We ran optB86b-vdW on Sc₂Sb (space group P4/nmm) and found that its formation energy is -0.8 eV/atom.
We ran HSE06 on MgHf3N4 (space group Pm-3m) and found that its formation energy is -1.7 eV/atom.
We ran PBEsol on Ca₂PtH₄ (space group I4/mmm) and found that its formation energy is -0.7 eV/atom.
We ran r2SCAN on Cd₂MnSe₃ (space group P6₃mc) (on the lattice of Cd2MnS3) and found that its mean distance to the nearest neighbour is 2.490 Å and its mean distance from the Se site to its 4 nearest neighbours is 2.511 Å.
When TaNi₂Cu (space group I4̄m2) is calculated with EAM (force field), the lowest optical phonon at the zone centre (negative if imaginary) is 155.3 cm⁻¹.
When In2GaAlP3Bi (space group Cm) is calculated with LDA, the bulk modulus is 66 GPa.
When TiZrCGe (space group P6̄m2) is calculated with MACE-MPA-0 (machine-learned potential), the lowest optical phonon at the zone centre (negative if imaginary) is 79.03 cm⁻¹.
When MgYNO (space group P4/mmm) is calculated with LDA (remark: without LO-TO splitting), the highest zone-center phonon frequency is 531 cm-1.